compound & system & method & remark & XPS chemical shift ΔE_b of the O 1s level relative to its mean in the defect-free film [eV] \\
\hline
amorphous In-Ga-Zn-O (In:Ga:Zn = 2:1:3) & O atom (of a hydroxyl; neighbours Zn at 2.23 Å (which has 4 O), Zn at 2.28 Å (5 O), In at 2.35 Å (6 O), In at 2.44 Å (6 O); H at 0.974 Å; 0.97 Å from the defect) at interstitial H (charge -1; as a hydroxyl; nearest metals Zn at 2.5 Å, Zn at 2.6 Å, In at 2.7 Å, In at 2.9 Å and Zn at 2.9 Å) & HSE06 ΔSCF on r2SCAN geometries & a learned potential made the glass; it may ionize in a larger cell; metals trap two of the electrons, and in HSE06 such forms are almost never as stable as charge +1; without the cell's charged background, about 0.2 eV higher per unit of positive charge & 1.27 \\